Within DFT-PBEsol, the band of the torsion of OH bonded to Si (one mode per cell) at the reacting site before the step O-HfCl3* + MeOH → O-HfCl2(OMe)* + HCl (earlier: HfCl4 binds at O-H and loses Cl as HCl) on (101) surface of α-cristobalite SiO2 with 4.9 Q³ silanols/nm² (1.6 nm² cell) (remark: not checked against measurements; rough, from few k-points) is found to have an in-plane IR intensity per cell (x + y) of 110 km/mol.